Simulation summary

We ran r2SCAN+rVV10//rev-vdW-DF2 on the reaction Si(CH3)3* → Si(CH3)2* + CH3* on Co(0001) (remark: not checked against measurements) and found that its reaction energy with each species adsorbed separately is -0.07 eV. When the reaction ZrCp(NMe2)3 → Zr(C5H5)(NMe2)2* + NMe2* (dissociative adsorption) on bare Ge(100)-p(2×2), buckled-dimer reconstruction (slab model with a 1.28 nm² lateral cell) is calculated with r2SCAN+rVV10 (remark: not checked against measurements), the reaction energy with the separated reactants as the zero of energy, to the product is -2.09 eV and the reaction energy ΔE, separated reactants → product, at the most favorable site found is -2.87 eV. When the reaction O-H* + O-Ti(NEt2)3* → (O)2Ti(NEt2)2* + HNEt2 (later ligand exchange; following O-H* + Ti(NEt2)4 → O-Ti(NEt2)3* + HNEt2; the grafted Ti is bonded to one O of the surface) on anatase TiO2(001) with a terminal hydroxyl coverage of 4.7 OH/nm² (slab model with a 1.28 nm² lateral cell) is calculated with r2SCAN+rVV10 (remark: not checked against measurements), the ΔEr at the best site identified, products at infinite separation is -0.22 eV. We ran r2SCAN+rVV10 on the reaction P-O + H2S → P-SH + H-O of one molecule with one P-O bond in PSG with a 1:8 P:Si atomic ratio (modeled as Si32P4O74) (attack on P in one PO4 unit, breaking a representative 1.55 Å bond to the O that bridges 1 P and 1 Si at 152°) (remark: this method missed its lab check on reaction energies; the glass is a bond-switching model) and found that its energy of the product minus that of the free molecule plus the empty glass is 0.71 eV. We ran HSE06-D3(BJ)//r2SCAN+rVV10 on the etch step (*N)SiF3 + HF(g) + HF(g) → *NH + HF(g) + SiF4(g) (HF breaking the last Si-N back bond, with a second HF as the proton's relay; once the site has reacted with 2 HF; the site also has a dative bond to *NH2) on Si3N4 (amorphous, surface NH2: 4.3 nm⁻², surface NH: 4.3 nm⁻²) (pentacoordinate Si, starting bonds 1.61/1.61/1.63 Å to F and 1.73/2.15 Å to N, dissociation of the 1.73 Å bond, 1.16 nm² per cell) (remark: not checked against measurements; its edge-sharing tetrahedra may be unusually reactive; one patch of a glass that a learned potential made; one site of one small amorphous model; the surface is metastable, as it has a lower form) and found that its energy of the separated products relative to the separated reactants is -0.34 eV. We ran optB88-vdW//rev-vdW-DF2 on the reaction Si3H8* → SiH3SiH2* + SiH3* on Co/Si-terminated CoSi(100) precovered with 3.4 CH2CHCH2 per nm² (slab area 1.17 × 10⁻¹⁴ cm² per cell) (remark: not checked against measurements; the layer rearranges into a higher form than its reference, and a lower one may exist; it may split as it lands) and found that its reaction energy with each species adsorbed separately is -0.54 eV. When NH3* → NH2* + H* on a RuSi(110) slab (CsCl type, Ru/Si-terminated) with a preadsorbed Si coverage of 10.3 nm⁻² (slab area 0.97 × 10⁻¹⁴ cm² per cell) is calculated with optB88-vdW//rev-vdW-DF2 (remark: not checked against measurements), the reaction energy with each species adsorbed separately is -0.22 eV. When the etch step (*Si)3Si(OH) + HCl(g) → (*Si)2SiCl(OH) + *SiH (HCl breaking the Si-Si back bond) on silicon (111) with a full monolayer of OH, one on each top-layer atom (simulation box with 1.15 nm² in-plane area) is calculated with HSE06-D3(BJ)//r2SCAN+rVV10 with a CCSD(T) cluster correction (remark: not checked against measurements), the product energy minus the sum of the isolated reactant energies is -0.07 eV. When the step in which adsorbed CH3C(O)2CHC(CH)O and adsorbed O react to give adsorbed CH3C(O)2CHC(C)O and adsorbed OH on Rh(100) is calculated with RPBE//rev-vdW-DF2 (remark: not checked against measurements), the reaction energy with each species adsorbed separately is -0.29 eV. When the elementary step RuH2(PF3)3* → RuH(PF3)3* + H* at the Al/Ru-terminated (110) surface of RuAl is calculated with optB88-vdW//rev-vdW-DF2 (remark: this method puts whole depositions too far uphill), the reaction energy with each species adsorbed separately is -0.26 eV. When SiHI2* → SiI2* + H* on Si-terminated HfSi(210) (b < c < a) is calculated with RPBE//rev-vdW-DF2 (remark: not checked against measurements; an adsorbate has partly split), the reaction energy with each species adsorbed separately is 0.11 eV. We ran r2SCAN+rVV10//rev-vdW-DF2 on the reaction AlCpCl2* → AlCl2* + (Cp)* on Al-terminated NiAl(100) (remark: this method puts whole depositions too far uphill; an adsorbate's ring lies on the surface, and has nearly left its metal) and found that its reaction energy with each species adsorbed separately is -0.50 eV. We ran rev-vdW-DF2 on the reaction Al(dmap)I* → Al(dmap)* + I* on Al-terminated Ni2Al3(10-11) (dmap: 1-dimethylamino-2-propoxide) (remark: this method puts whole depositions too far uphill) and found that its reaction energy with each species adsorbed separately is -0.08 eV. We ran r2SCAN+rVV10//rev-vdW-DF2 on the SiH2Cl2* → SiHCl2* + H* elementary reaction on Si-terminated IrSi ((011) facet, axes b < a < c) with an Ir precoverage of 19.1 per nm² (slab area 1.57 × 10⁻¹⁴ cm² per cell) (remark: not checked against measurements; the surface itself rearranges; it may split as it lands; an adsorbed state may be short-lived) and found that its reaction energy with each species adsorbed separately is -2.12 eV. We ran rev-vdW-DF2 on SiICH3* → CH3* + SiI* on Si/Ti-terminated Ti5Si3(0001) (remark: not checked against measurements; the program warned about an electronic state) and found that its reaction energy with each species adsorbed separately is -0.31 eV. When the splitting of surface-bound MoO(OH)Br2 into surface-bound MoO2Br2 and one hydrogen adatom on the molybdenum/silicon-terminated (110) face of tetragonal MoSi2 is calculated with rev-vdW-DF2 (remark: this method puts whole depositions too far uphill), the reaction energy with each species adsorbed separately is 0.02 eV. When the ligand transfer F* + Al(CH3)3 → CH3* + AlF(CH3)2, which hands CH3 to a top Hf atom (originally bonded to 5 F and 3 O; already with 1 CH3 in place of as many F) on F-covered monoclinic HfO2(-111), 18.3 F atoms/nm² (periodic surface cell, 1.31 nm² in area) is calculated with HSE06-D3(BJ)//r2SCAN+rVV10 (remark: not checked against measurements; a surface atom is also pulled from its site; the starting surface has a lower form; the surface is metastable, as it has a lower form), the final-state energy before desorption, relative to the separated reactants is -1.73 eV. When the reaction CH3CHCH2* → CH3CHCH* + H* on Ir(100) is calculated with optB88-vdW//rev-vdW-DF2 (remark: not checked against measurements), the reaction energy with each species adsorbed separately is -0.17 eV. When the reaction Al(CH3CH(CH2)CH3)Cl* → AlCl* + CH3CH(CH2)CH3* on Al/Cu-terminated η2-CuAl(001) (axes b < c < a) is calculated with r2SCAN+rVV10//rev-vdW-DF2 (remark: this method puts whole depositions too far uphill), the reaction energy with each species adsorbed separately is 0.10 eV. We ran optB88-vdW//rev-vdW-DF2 on dissociation of adsorbed SiH2Cl2 into adsorbed SiH2Cl and adsorbed Cl on Ni-terminated δ-Ni2Si(100), axes ordered b < a < c, at a CO precoverage of 5.7 nm⁻² (slab area 1.05 × 10⁻¹⁴ cm² per cell) (remark: not checked against measurements; the layer rearranges into a higher form than its reference, and a lower one may exist; an adsorbed state may be short-lived) and found that its reaction energy with each species adsorbed separately is -0.07 eV. We ran RPBE//rev-vdW-DF2 on the reaction HfHCpCl2* → HfCpCl2* + H* on Hf/N-terminated HfN(100) (remark: this method puts whole depositions too far uphill) and found that its reaction energy with each species adsorbed separately is 0.59 eV. When the dissociation of adsorbed H2 into 2 H adatoms on Mo(110) with CO preadsorbed at 12.5 nm⁻² (slab area 1.12 × 10⁻¹⁴ cm² per cell) is calculated with rev-vdW-DF2 (remark: not checked against measurements), the reaction energy with each species adsorbed separately is -0.95 eV. When the reaction Co(EtCp)* + H* → Co* + EtCpH* on Co/Si-terminated CoSi2(110) (EtCpH: 1-ethylcyclopentadiene) is calculated with RPBE//rev-vdW-DF2 (remark: this method puts whole depositions too far uphill), the reaction energy with each species adsorbed separately is 0.03 eV. When the reaction OH* + HCOOH → O2CH* + H2O (surface group's replacement) on hydroxylated h-La2O3(0001) with 10.0 OH/nm² (slab model with a 1.20 nm² lateral cell) is calculated with r2SCAN+rVV10 (remark: not checked against measurements), the ΔE_rxn from the separated reactants to the separated products, at the most favourable site found is -0.98 eV.